Calculated properties

germanium dangling bond with two Si back-bonds and one Ge back-bond near the SiO₂/Si₀.₇₅Ge₀.₂₅(001) interface, Si₀.₇₅Ge₀.₂₅ relaxed, d_int = 0.9 Å (in Si₀.₇₅Ge₀.₂₅, from interface #1)
functional: r2SCAN
remark: one site in one model; the same calculation in HSE06 failed its lab check on Si and SiC
ε(0/-1) − E_VBM, Si₀.₇₅Ge₀.₂₅: 0.26 eV

Si vacancy with added H near the interface of HfO2/SiO2 on Si0.75Ge0.25(001) strained to Si, distance into Si₀.₇₅Ge₀.₂₅ from interface 1: 3.1 Å (upper (001) face of Si₀.₇₅Ge₀.₂₅, SiO₂ overlayer)
functional: HISS
remark: one site in one model; one charge is only metastable; the same calculation in HSE06 missed its lab check
ε(+1/0) − E_VBM, Si₀.₇₅Ge₀.₂₅: -0.01 eV
ε(-1/-2) − E_VBM, Si₀.₇₅Ge₀.₂₅: 1.43 eV